According to rev-vdW-DF2, Rh(CH3CH(CH2)CH3)* → Rh* + CH3CH(CH2)CH3* over the Al/Rh-terminated RhAl (110) surface (remark: this method puts whole depositions too far uphill) has a reaction energy (each species adsorbed separately) of 0.44 eV. At the DFT-HSE06 level, oxygen vacancy near the a-HfO2/a-InGaZn4O7 interface (layer: amorphous InGaZn4O7, distance from interface 2: 2.0 Å, bonded atoms: 1 Ga + 1 In + 2 Zn) (remark: one site in one model; the defect moves or rebonds away from this site) shows a net spin moment (charge state +2) of 0.00 μB and a shortest distance across the vacancy, Ga-Zn (charge state +2) of 3.08 Å. According to DFT-r2SCAN, an O atom (bonded to 2 In and 2 Ga; 2.92 Å from the defect) at an O vacancy holding one H (charge -1; as H on metal; the missing O was bonded to 2 In and 2 Zn; nearest metals Zn at 2.1 Å, In at 2.2 Å, In at 2.3 Å, Zn at 2.3 Å and Ga at 3.4 Å) in amorphous InGaZnO4 of low density (5.24 g/cm³) (remark: not checked against measurements; a learned potential made the glass; it may ionize in a larger cell; metals trap two of the electrons, and in HSE06 such forms are almost never as stable as charge +1; without the cell's charged background, about 0.2 eV higher per unit of positive charge; with the core hole its sign may differ) has an initial-state O 1s binding-energy shift (relative to its element's mean in the defect-free film) of 0.30 eV and an initial-state O 1s binding-energy shift (relative to the same atom without the defect) of -0.25 eV. According to HISS, a near-interface Si dangling bond backed by three O, SiO2 on Si0.75Ge0.25(001) strained to Si (3.6 Å into the amorphous SiO2 from interface 2, total charge 0, reaction: Si-Cl + H2O → Si-OH + HCl) (remark: one path at one site in one model; not checked against measurements) has a reverse barrier of 1.45 eV. At the ωB97M-V//ωB97X-D3(BJ) level, the gas-phase reaction MoOF4 + Si(OH)2(OSiH3)2 → Mo(OSi(OH)(OSiH3)2)(OH)F4 (second reactant: a molecular model of a geminal silanol; surface modeled: silica) shows a Eckart tunneling factor at the highest transition state (100 °C) of 4.3, a Eckart tunneling factor at the highest transition state (200 °C) of 2.3, a Eckart tunneling factor at the highest transition state (300 °C) of 1.7 and a Eckart tunneling factor at the highest transition state (400 °C) of 1.5. According to LC-ωPBE-D3(BJ)/SMD//B3LYP-D4, the aqueous cleavage of the Si-Cl bond of SiCl2(OH)-Cl by water (3 further explicit waters, in pure water, associative path) (remark: this method missed its lab check) has a Gibbs energy barrier at 25 °C (largest rise from the reactants or any minimum reached first) of 40.0 kJ/mol and a log10 of the Eyring rate per bond in s⁻¹ (25 °C, in pure water) of 5.8. According to DFT-r2SCAN, a substrate-free layer, 0.85 nm thick, parallel to the (001) plane of titanium disilicide (TiSi2) [Fddd] (slab of 4 atomic planes at 300 K, current flow parallel to [1-10], indexed with a shortest and c longest) (remark: not checked against measurements) has a ballistic conductance per width (Fermi level shifted by -0.2 eV) of 6.07 G₀/nm, a ballistic conductance per width (Fermi level shifted by -0.1 eV) of 6.56 G₀/nm, a ballistic conductance per width (Fermi level shifted by +0.1 eV) of 7.66 G₀/nm and a ballistic conductance per width (Fermi level shifted by +0.2 eV) of 7.98 G₀/nm. According to LAK + Boltzmann transport, Si3N4-capped fcc Ir(111) with a thin, melt-quenched cap (layer loading 48 atoms per square nanometre, mean of 2 model structures, 102 Å² cell in plane) (remark: the same calculation in r2SCAN missed its lab check; a learned potential made the layer) has a diffuseness 1 - p of electron scattering (share of drift momentum lost, 0 if specular) of 0.813 and an added resistivity times thickness per surface of a thick film of 4.81 μΩ cm nm.